| formula | space group | case | functional | remark | result |
|---|---|---|---|---|---|
| In4Ga3As7 | P1 | neutral Ga-on-As antisite (next to 1 Ga and 3 In), 28-atom cell | DFT-PBEsol | - | total spin magnetic moment of the cell 0.002 μ_B; maximum spin magnetic moment on a single atom 0.000 μ_B |
| AlGa2N3 | #119 | S_N (next to 4 Ga), 1 in 15 | DFT-PBE | doubtful: the moment doesn't fit the electron count, so bands are partly filled on this k-mesh | total spin magnetic moment of the cell 0.794 μ_B; maximum spin magnetic moment on a single atom 0.016 μ_B |
| ZnCd2MgS4 | #6 | neutral V_Mg, under -1.2% of biaxial strain in the (001) plane ({10-10} on the underlying hexagonal axes), 32-atom cell | DFT (r2SCAN) | doubtful: the moment doesn't fit the electron count, so bands are partly filled on this k-mesh | total spin magnetic moment of the cell 1.779 μ_B; maximum spin magnetic moment on a single atom 0.218 μ_B |
| CaSeO4 | #88 | neutral V_Se, 24-atom cell | DFT (LDA) | - | total spin magnetic moment of the cell 2 μ_B; maximum spin magnetic moment on a single atom 0.537 μ_B |
| geikielite (TiMgO3) | - | Li_Mg, 1 in 8 | DFT (r2SCAN) | - | total spin magnetic moment of the cell 1 μ_B; maximum spin magnetic moment on a single atom 0.084 μ_B |
| Al5InN6 | #156 | Mg_Al (site 5 of 5), 6.67% Mg | revPBE+D3(BJ) | doubtful | total spin magnetic moment of the cell 0.000 μ_B; maximum spin magnetic moment on a single atom 0.000 μ_B |
| β-MnO2 | P42/mnm | neutral F interstitial, 24-atom cell | hybrid DFT (HSE06) | - | total spin magnetic moment of the cell 1 μ_B; maximum spin magnetic moment on a single atom 2.581 μ_B |
| Ta2O5 | #65 | P_O (site 3 of 3), 20% P | DFT-PBE | - | total spin magnetic moment of the cell 1 μ_B; maximum spin magnetic moment on a single atom 0.449 μ_B |
| Al3In2Sb2As3 | #8 | Sn_Sb (next to 1 Al and 3 In), 1 in 6 | HSEsol | doubtful | total spin magnetic moment of the cell 0.000 μ_B; maximum spin magnetic moment on a single atom 0.000 μ_B |
| MnO | #166 | neutral V_Mn, 28-atom cell | vdW-DF | - | total spin magnetic moment of the cell 3 μ_B; maximum spin magnetic moment on a single atom 4.389 μ_B |
| ZnBe5O6 | #8 | neutral V_Be (site 5 of 5), 36-atom cell | DFT (LDA) | doubtful | total spin magnetic moment of the cell 2 μ_B |
| Si3GeO8 | #1 | Al_Si (site 1 of 3), 1 in 6 | DFT-PBE | - | total spin magnetic moment of the cell 1 μ_B; maximum spin magnetic moment on a single atom 0.187 μ_B |
| SiGe | Cm | neutral Si vacancy (site 3 of 5), 30-atom cell | DFT (LDA) | - | total spin magnetic moment of the cell 0.001 μ_B; maximum spin magnetic moment on a single atom 0.000 μ_B |
| alpha-HfNCl | - | neutral V_N, 24-atom cell | r2SCAN+rVV10 | doubtful | total spin magnetic moment of the cell 0.488 μ_B; maximum spin magnetic moment on a single atom 0.075 μ_B |
| CoNaF4 | #65 | O_F (next to 1 Co), 12.5% O | DFT (LDA) | - | total spin magnetic moment of the cell 7 μ_B; maximum spin magnetic moment on a single atom 3.096 μ_B |
| Al3PAs2 | P3m1 | Ge substituting for P, under +1.2% of biaxial strain in the (0001) plane ({111} on the underlying cubic axes), 1 in 4 | PBE+D3 | doubtful | total spin magnetic moment of the cell 0.005 μ_B; maximum spin magnetic moment on a single atom 0.001 μ_B |
| Mo2S3Te | #156 | neutral Mo_Te, 24-atom cell | HSEsol | doubtful | total spin magnetic moment of the cell 2 μ_B |
| GeSi11 | #156 | Al_Si (site 3 of 11), 1 in 44 | DFT-PBEsol | doubtful: the moment doesn't fit the electron count, so bands are partly filled on this k-mesh | total spin magnetic moment of the cell 0.554 μ_B; maximum spin magnetic moment on a single atom 0.029 μ_B |
| GeSi5N8 | #166 | neutral N_i, 28-atom cell | DFT-PBEsol | - | total spin magnetic moment of the cell 1 μ_B; maximum spin magnetic moment on a single atom 0.285 μ_B |
| rhombohedral WS2 | - | In_W, 1 in 16 | DFT-PBE | doubtful: the moment doesn't fit the electron count, so bands are partly filled on this k-mesh | total spin magnetic moment of the cell 0.540 μ_B; maximum spin magnetic moment on a single atom 0.069 μ_B |
| RuGeS | #31 | Mn_Ru, 25% Mn | r2SCAN+rVV10 | - | total spin magnetic moment of the cell 2.94 μ_B; maximum spin magnetic moment on a single atom 3.114 μ_B |
| Cd2SeSO8 | #6 | neutral V_Cd (site 2 of 2), 24-atom cell | DFT-PBE | - | total spin magnetic moment of the cell 2 μ_B; maximum spin magnetic moment on a single atom 0.321 μ_B |
| TiSrO3 | #8 | vanadium substituting for Ti, under +0.75% of biaxial strain in the (11-20) plane, 25% V | PBE+U | - | total spin magnetic moment of the cell 1 μ_B; maximum spin magnetic moment on a single atom 0.962 μ_B |
| NbPO5 | #129 | neutral V_Nb, 28-atom cell | DFT-PBE | doubtful | total spin magnetic moment of the cell 5 μ_B |